We ran WC on trigonal ScHf₃C₂S₂ [P3m1] and found that its D(E) averaged from about 0.2 eV below to about 0.2 eV above EF is 0.326 states/eV per atom.

When Ta2Nb2SiC2 [R3m] is calculated with PET-OMat-S (machine-learned potential), the atomic volume is 14 Å3/atom.